Formula & Space group & Functional & ρ × λ (worst axis) [×10⁻¹⁶ Ω m²] \\
\hline
IrMo₂B₂ & Pnnm, orthorhombic & DFT (r2SCAN) & 18.9 \\